Calculated properties

N* on Ir(111) with 9.7 pre-adsorbed O* per nm², 1.03 nm² surface supercell; rev-vdW-DF2 (remark: the layer rearranges into a higher form than its reference, and a lower one may exist; the search may have missed a lower arrangement of the layer); shortest bond from adsorbate N to surface Ir: 1.98 Å